C transport along the Σ7 symmetric tilt grain boundary of fcc Rh (boundary plane (321), tilt axis [-111]); r2SCAN meta-GGA (remark: this method missed its lab check); E_seg relative to the most stable bulk Rh site (negative = bound) -0.45 eV